{"formula": "Mg6VO7", "sg": "R-3", "case": "start: HSE06", "xc": "G0W0@HSE06", "Eg (G0W0/HSE06) [eV]": 4.50, "minimum spin-conserving direct band gap (HSE06+G0W0) [eV]": 4.59, "spin splitting of the conduction band edge (HSE06+G0W0) [eV]": 0.00, "splitting between majority- and minority-spin valence band edges in HSE06-based G0W0 [eV]": 0.00}
{"formula": "MgNi2O4", "sg": "I41/amd", "case": "start: HSE06", "xc": "G0W0@HSE06", "Eg (G0W0/HSE06) [eV]": 2.21, "minimum spin-conserving direct band gap (HSE06+G0W0) [eV]": 2.58, "spin splitting of the conduction band edge (HSE06+G0W0) [eV]": 0.62, "splitting between majority- and minority-spin valence band edges in HSE06-based G0W0 [eV]": 0.87}